outward diffusion of N at the stepped Mo(321) surface, the most weakly bound atom of an adsorbed layer of 10.8 N atoms/nm² (6 per cell), with the others left on the surface, from its most stable site 2.15 to 4.3 Å deep to that up to 2.15 Å deep; RPBE + harmonic transition-state theory on rescaled rev-vdW-DF2 geometries and vibrations (remark: not checked against measurements; a whole plane shifted sideways, so it may depend on the slab's size); decadic logarithm of the 200 °C rate coefficient in s⁻¹: 0.1; decadic logarithm of the 300 °C rate coefficient in s⁻¹: 2.3; decadic logarithm of the 400 °C rate coefficient in s⁻¹: 3.9
inward diffusion of H at the Si/Ti-terminated C54-TiSi2(131) surface, axes a < b < c, 1.4 H atoms/nm², from its most stable site on the surface to that up to 2.15 Å deep, no tunneling; r2SCAN+rVV10 + harmonic transition-state theory on rescaled rev-vdW-DF2 geometries and vibrations (remark: not checked against measurements); decadic logarithm of the 200 °C rate coefficient in s⁻¹: 3.7; decadic logarithm of the 300 °C rate coefficient in s⁻¹: 5.3; decadic logarithm of the 400 °C rate coefficient in s⁻¹: 6.5
H diffusion toward the bulk at the Pd(111) surface, surface-to-subsurface absorption (depth ≤2.15 Å) of the weakest-bound H from a 10.1 nm⁻² layer (6 per cell), most stable site to most stable site, other adatoms kept on the surface, no tunneling correction; BEEF-vdW + harmonic transition-state theory on rescaled rev-vdW-DF2 geometries and vibrations (remark: not checked against measurements); decadic logarithm of the 200 °C rate coefficient in s⁻¹: 9.2; decadic logarithm of the 300 °C rate coefficient in s⁻¹: 9.9; decadic logarithm of the 400 °C rate coefficient in s⁻¹: 10.4
outdiffusion of atomic oxygen at the silicon/titanium-terminated Ti5Si3(0001) surface, least strongly bound atom of the O adlayer (4.2 nm⁻², 2 per cell), from its lowest-energy site within 2.15 Å below the surface to its lowest-energy adsorption site, other adatoms remaining on the surface; r2SCAN+rVV10 + harmonic transition-state theory on rescaled rev-vdW-DF2 geometries and vibrations (remark: not checked against measurements; the slab may have a lower magnetic state; the saddle leads to a state with another adatom moved); decadic logarithm of the 200 °C rate coefficient in s⁻¹: -17.2; decadic logarithm of the 300 °C rate coefficient in s⁻¹: -12.0; decadic logarithm of the 400 °C rate coefficient in s⁻¹: -8.3